Relaxed structures from a DFT study of the reaction SiH2(NEt2)2 → SiH2(NEt2)* + NEt2* (dissociative adsorption) on bare α-quartz SiO2(0001), closed by siloxane bridges

They can include metastable forms, forms that only their symmetry keeps from distorting, and reference structures, such as a clean host or a free molecule. Many lattices were held, and may come from another functional. Learned potentials proposed many of the starting structures, and made any amorphous part.

A slab (8 C, 36 H, 2 N, 77 O and 36 Si atoms), relaxed in r2SCAN+rVV10 with the first 56 atoms held:
159
Lattice="12.8783 0 0 -6.4392 11.153 0 0 0 27.5" pbc="T T F"
O 4.898 0.035 6
H 0.004 0.703 6.009
O 0.299 1.628 6
H 8.283 2.296 6.009
O 8.578 3.221 6
H 3.683 3.89 6.009
O 3.978 4.815 6
H -0.916 5.483 6.009
O -0.621 6.408 6
H 7.363 7.076 6.009
O 7.658 8.001 6
H 2.764 8.669 6.009
O 3.058 9.595 6
H -1.836 10.263 6.009
H 6.634 0.006 6.192
H 2.035 1.599 6.192
H 10.314 3.192 6.192
H 5.714 4.786 6.192
H 1.115 6.379 6.192
H -3.484 7.972 6.192
H 4.794 9.565 6.192
O 7.541 0.274 6.441
O 2.942 1.867 6.441
O -1.658 3.46 6.441
O 6.621 5.053 6.441
O 2.022 6.647 6.441
O -2.578 8.24 6.441
O 5.701 9.833 6.441
Si 4.106 0.968 7.098
Si -0.493 2.562 7.098
Si 7.786 4.155 7.098
Si 3.187 5.748 7.098
Si -1.413 7.341 7.098
Si 6.866 8.935 7.098
Si 2.267 10.528 7.098
O 9.677 0.513 7.697
O 5.077 2.107 7.697
O 0.478 3.7 7.697
O 8.757 5.293 7.697
O 4.157 6.887 7.697
O -0.442 8.48 7.697
O -5.042 10.073 7.697
O -0.869 1.538 8.291
O 7.41 3.131 8.291
O 2.81 4.724 8.291
O -1.789 6.317 8.291
O 6.49 7.911 8.291
O 1.891 9.504 8.291
O -2.709 11.097 8.291
Si 10.744 0.739 8.89
Si 6.144 2.333 8.89
Si 1.545 3.926 8.89
Si -3.054 5.519 8.89
Si 5.225 7.113 8.89
Si 0.625 8.706 8.89
Si -3.974 10.299 8.89
O 6.597 0.873 9.395
O 10.271 4.052 9.368
O 0.984 7.219 9.372
O 1.946 2.48 9.466
O 5.714 5.706 9.521
O -3.804 8.818 9.537
O 4.733 10.471 9.523
O 10.125 1.579 10.117
O 0.979 4.757 10.149
O 4.579 7.953 10.099
O 0.031 9.545 10.131
O -4.635 11.149 10.093
O 5.676 3.198 10.179
O -3.603 6.325 10.16
Si 10.091 3.097 10.64
Si 1.785 1.474 10.708
Si 0.903 6.278 10.663
Si 4.659 9.42 10.74
Si 0.075 11.063 10.673
Si 5.564 4.708 10.789
Si -3.601 7.808 10.79
O 4.049 4.724 11.428
O -2.227 8.412 11.419
O 8.705 3.285 11.464
O 7.794 0.147 11.626
O 5.231 0.23 11.617
O 0.462 1.648 11.643
O -0.435 6.328 11.581
O 2.089 6.828 11.617
O 3.02 1.713 11.713
O -1.59 3.463 11.666
O 3.389 9.531 11.742
O 5.956 9.628 11.7
O 6.587 5.139 11.99
O 8.281 7.567 12.078
Si 3.834 4.619 13.031
Si -2.093 8.629 13.012
Si 8.625 3.085 13.078
Si 5.281 0.047 13.241
Si 7.981 0.349 13.221
Si -0.563 6.307 13.201
Si 2.129 6.737 13.233
Si 0.403 1.509 13.272
Si 3.174 1.871 13.31
Si -1.54 3.593 13.277
Si 6.078 9.809 13.308
Si 3.312 9.332 13.355
O 9.009 1.552 13.451
O 2.418 5.177 13.542
O -0.921 9.614 13.462
O 4.111 3.135 13.585
O -1.86 7.143 13.616
O -3.478 9.252 13.575
O 7.192 3.458 13.661
Si 6.465 4.933 13.688
Si -4.585 8.059 13.651
O -5.956 11.113 13.673
O 9.835 3.916 13.779
O -0.604 4.804 13.75
O 4.936 5.494 13.768
O 3.214 7.78 13.779
O 3.938 0.596 13.922
O 6.565 0.76 13.884
O -0.914 2.221 13.856
O 0.694 7.069 13.869
O 2.047 10.142 13.91
O 1.725 2.147 13.954
O 6.798 8.535 13.956
O 4.64 9.947 14.012
O -4.115 7.179 14.909
N 6.834 5.364 15.287
H 5.549 7.024 15.306
H 8.767 4.572 15.586
H -2.176 8.547 15.822
H 7.175 2.625 15.907
C 6.076 6.393 16.016
C 7.831 4.694 16.129
H -4.107 10.014 16.145
Si -3.037 7.391 16.158
H -2.263 6.143 16.3
H 7.181 9.276 16.419
H 4.397 5.112 16.511
H 6.792 7.032 16.546
C 7.387 3.347 16.697
C -4.868 9.797 16.902
H 8.046 5.372 16.959
C 5.071 5.817 17.005
H 8.185 2.939 17.327
H 6.489 3.442 17.31
H -5.237 10.76 17.264
H 4.469 6.63 17.424
N -3.78 7.682 17.67
H 5.558 5.305 17.838
C -4.31 8.99 18.062
H -3.315 5.783 18.387
H -3.539 9.585 18.575
C -3.633 6.752 18.784
H 7.769 8.819 18.798
H 8.259 6.594 19.251
H -1.645 7.347 19.4
C -2.634 7.2 19.845
H -2.937 8.136 20.318
H -2.549 6.444 20.63

A slab (8 C, 36 H, 2 N, 77 O and 36 Si atoms), relaxed in r2SCAN+rVV10 with the first 56 atoms held:
159
Lattice="12.8783 0 0 -6.4392 11.153 0 0 0 27.5" pbc="T T F"
O 4.898 0.035 6
H 0.004 0.703 6.009
O 0.299 1.628 6
H 8.283 2.296 6.009
O 8.578 3.221 6
H 3.683 3.89 6.009
O 3.978 4.815 6
H -0.916 5.483 6.009
O -0.621 6.408 6
H 7.363 7.076 6.009
O 7.658 8.001 6
H 2.764 8.669 6.009
O 3.058 9.595 6
H -1.836 10.263 6.009
H 6.634 0.006 6.192
H 2.035 1.599 6.192
H 10.314 3.192 6.192
H 5.714 4.786 6.192
H 1.115 6.379 6.192
H -3.484 7.972 6.192
H 4.794 9.565 6.192
O 7.541 0.274 6.441
O 2.942 1.867 6.441
O -1.658 3.46 6.441
O 6.621 5.053 6.441
O 2.022 6.647 6.441
O -2.578 8.24 6.441
O 5.701 9.833 6.441
Si 4.106 0.968 7.098
Si -0.493 2.562 7.098
Si 7.786 4.155 7.098
Si 3.187 5.748 7.098
Si -1.413 7.341 7.098
Si 6.866 8.935 7.098
Si 2.267 10.528 7.098
O 9.677 0.513 7.697
O 5.077 2.107 7.697
O 0.478 3.7 7.697
O 8.757 5.293 7.697
O 4.157 6.887 7.697
O -0.442 8.48 7.697
O -5.042 10.073 7.697
O -0.869 1.538 8.291
O 7.41 3.131 8.291
O 2.81 4.724 8.291
O -1.789 6.317 8.291
O 6.49 7.911 8.291
O 1.891 9.504 8.291
O -2.709 11.097 8.291
Si 10.744 0.739 8.89
Si 6.144 2.333 8.89
Si 1.545 3.926 8.89
Si -3.054 5.519 8.89
Si 5.225 7.113 8.89
Si 0.625 8.706 8.89
Si -3.974 10.299 8.89
O 6.601 0.873 9.391
O 10.272 4.052 9.367
O 0.982 7.22 9.374
O 1.952 2.482 9.464
O 5.714 5.703 9.515
O -3.811 8.821 9.549
O 4.734 10.469 9.52
O 1.799 -0.001 10.088
O 10.128 1.579 10.118
O 0.978 4.757 10.148
O 4.58 7.951 10.1
O 0.032 9.548 10.129
O 5.678 3.198 10.179
O -3.61 6.325 10.157
Si 10.093 3.098 10.64
Si 1.786 1.476 10.704
Si 0.904 6.277 10.665
Si 4.661 9.42 10.737
Si 0.078 11.066 10.671
Si 5.569 4.709 10.786
Si -3.597 7.803 10.796
O 4.058 4.726 11.432
O -2.212 8.397 11.409
O 8.706 3.284 11.464
O 7.797 0.148 11.624
O 5.234 0.238 11.613
O 0.462 1.66 11.637
O -0.43 6.326 11.587
O 2.095 6.823 11.616
O 3.019 1.708 11.712
O -1.588 3.469 11.665
O 3.391 9.534 11.738
O 5.96 9.628 11.695
O 6.596 5.151 11.979
O 8.302 7.549 12.1
Si 3.845 4.613 13.034
Si -2.078 8.629 13.001
Si 8.627 3.087 13.077
Si 5.285 0.05 13.236
Si 7.983 0.35 13.22
Si -0.559 6.313 13.208
Si 2.138 6.734 13.231
Si 0.406 1.521 13.266
Si 3.177 1.866 13.308
Si -1.538 3.6 13.275
Si 6.081 9.819 13.302
Si 3.314 9.334 13.351
O -0.905 9.616 13.444
O 9.009 1.554 13.452
O 2.432 5.176 13.546
O -3.464 9.28 13.536
O 4.117 3.127 13.581
O -1.853 7.15 13.624
O 7.198 3.471 13.663
Si 6.489 4.953 13.675
Si -4.567 8.085 13.658
O -5.954 11.124 13.663
O 9.837 3.917 13.777
O -0.603 4.808 13.755
O 4.951 5.477 13.777
O 3.224 7.78 13.773
O 3.942 0.593 13.922
O 6.568 0.765 13.881
O -0.912 2.227 13.853
O 0.705 7.068 13.872
O 2.05 10.143 13.907
O 1.728 2.15 13.953
O 6.815 8.559 13.959
O 4.642 9.953 14.006
O -4.075 7.287 14.965
N 6.894 5.44 15.248
H 5.544 7.051 15.259
H 8.854 4.722 15.559
H -2.088 8.623 15.805
H 7.343 2.712 15.914
H -4.379 10.107 15.895
C 6.096 6.445 15.971
C 7.914 4.812 16.099
Si -3.204 7.778 16.291
H 4.454 5.118 16.469
H 6.782 7.12 16.493
H 6.163 9.447 16.608
H 0.029 0.038 16.719
C 7.519 3.459 16.689
H 8.111 5.506 16.922
C 5.111 5.84 16.963
H -2.684 6.582 16.982
C -4.64 9.978 16.954
C 6.744 10.214 17.127
H 8.328 3.097 17.332
H 6.614 3.528 17.293
H 4.489 6.636 17.385
N -4.173 8.658 17.385
H -4.081 10.76 17.493
H 5.61 5.34 17.796
H 6.461 10.204 18.183
C -4.19 8.405 18.826
H 7.503 6.592 18.886
H 6.547 8.066 19.045
H -3.27 7.883 19.116
C 7.494 7.596 19.319
H -4.159 9.375 19.341
H 7.527 7.492 20.408

A slab (8 C, 36 H, 2 N, 77 O and 36 Si atoms), relaxed in r2SCAN+rVV10 with the first 56 atoms held:
159
Lattice="12.8783 0 0 -6.4392 11.153 0 0 0 27.5" pbc="T T F"
O 4.898 0.035 6
H 0.004 0.703 6.009
O 0.299 1.628 6
H 8.283 2.296 6.009
O 8.578 3.221 6
H 3.683 3.89 6.009
O 3.978 4.815 6
H -0.916 5.483 6.009
O -0.621 6.408 6
H 7.363 7.076 6.009
O 7.658 8.001 6
H 2.764 8.669 6.009
O 3.058 9.595 6
H -1.836 10.263 6.009
H 6.634 0.006 6.192
H 2.035 1.599 6.192
H 10.314 3.192 6.192
H 5.714 4.786 6.192
H 1.115 6.379 6.192
H -3.484 7.972 6.192
H 4.794 9.565 6.192
O 7.541 0.274 6.441
O 2.942 1.867 6.441
O -1.658 3.46 6.441
O 6.621 5.053 6.441
O 2.022 6.647 6.441
O -2.578 8.24 6.441
O 5.701 9.833 6.441
Si 4.106 0.968 7.098
Si -0.493 2.562 7.098
Si 7.786 4.155 7.098
Si 3.187 5.748 7.098
Si -1.413 7.341 7.098
Si 6.866 8.935 7.098
Si 2.267 10.528 7.098
O 9.677 0.513 7.697
O 5.077 2.107 7.697
O 0.478 3.7 7.697
O 8.757 5.293 7.697
O 4.157 6.887 7.697
O -0.442 8.48 7.697
O -5.042 10.073 7.697
O -0.869 1.538 8.291
O 7.41 3.131 8.291
O 2.81 4.724 8.291
O -1.789 6.317 8.291
O 6.49 7.911 8.291
O 1.891 9.504 8.291
O -2.709 11.097 8.291
Si 10.744 0.739 8.89
Si 6.144 2.333 8.89
Si 1.545 3.926 8.89
Si -3.054 5.519 8.89
Si 5.225 7.113 8.89
Si 0.625 8.706 8.89
Si -3.974 10.299 8.89
O 6.593 0.871 9.395
O 10.27 4.051 9.368
O 0.984 7.219 9.371
O 1.942 2.478 9.466
O 5.716 5.707 9.526
O -3.795 8.817 9.529
O 4.731 10.469 9.521
O 10.126 1.578 10.118
O 0.979 4.758 10.149
O 4.581 7.954 10.099
O 0.028 9.544 10.13
O -4.632 11.146 10.096
O 5.676 3.198 10.179
O -3.603 6.325 10.16
Si 10.092 3.096 10.641
Si 1.784 1.473 10.709
Si 0.901 6.278 10.663
Si 4.655 9.422 10.74
Si 0.07 11.061 10.673
Si 5.566 4.707 10.793
Si -3.604 7.81 10.784
O 4.05 4.724 11.429
O -2.238 8.408 11.43
O 8.706 3.281 11.466
O 7.789 0.148 11.625
O 5.224 0.22 11.618
O 0.461 1.642 11.646
O -0.437 6.329 11.58
O 2.089 6.826 11.616
O 3.018 1.719 11.713
O -1.589 3.463 11.666
O 3.381 9.529 11.738
O 5.948 9.641 11.703
O 6.587 5.13 11.998
O 8.252 7.58 12.053
Si 3.834 4.62 13.032
Si -2.106 8.62 13.026
Si 8.626 3.079 13.079
Si 5.272 0.042 13.241
Si 7.973 0.346 13.221
Si -0.564 6.307 13.202
Si 2.128 6.737 13.232
Si 0.402 1.509 13.276
Si 3.172 1.873 13.31
Si -1.54 3.593 13.277
Si 6.064 9.819 13.311
Si 3.302 9.332 13.352
O 9.006 1.545 13.452
O 2.418 5.177 13.542
O -0.936 9.61 13.474
O 4.111 3.135 13.586
O -1.864 7.133 13.623
Si -4.61 8.057 13.626
O -3.497 9.245 13.575
O 7.193 3.447 13.664
O -0.602 4.803 13.749
Si 6.461 4.918 13.698
O -5.961 11.115 13.685
O 9.834 3.912 13.78
O 4.937 5.494 13.769
O 3.215 7.78 13.777
O 3.93 0.594 13.92
O 6.557 0.757 13.882
O -0.917 2.22 13.856
O 0.693 7.07 13.868
O 2.033 10.135 13.905
O 1.723 2.151 13.954
O 6.779 8.539 13.956
O 4.625 9.959 14.011
O 8.74 7.152 14.866
N 6.818 5.334 15.305
H 5.532 6.994 15.325
H 8.759 4.559 15.597
H -2.204 8.516 15.787
H 7.163 2.606 15.907
C 6.055 6.359 16.034
C 7.823 4.669 16.142
Si -3.19 7.493 16.192
H -3.55 10.553 16.232
H 7.26 9.162 16.438
H 4.368 5.081 16.51
H -2.51 6.26 16.633
H 6.765 6.995 16.57
C 7.389 3.316 16.703
H 8.041 5.343 16.979
C 5.046 5.775 17.015
H 1.605 0.279 17.061
C -4.157 10.576 17.141
H 8.197 2.899 17.314
H 6.502 3.404 17.332
C -4.955 9.288 17.306
H 4.449 6.584 17.447
N -4.135 8.083 17.482
H 5.529 5.246 17.839
H -3.488 10.735 17.991
H 7.259 9.368 18.174
H -3.714 6.471 18.726
C -4.226 7.438 18.784
H 7.597 7.219 19.014
H -2.556 8.441 19.728
C -3.618 8.261 19.913
H -4.115 9.231 20.008
H -3.722 7.739 20.869
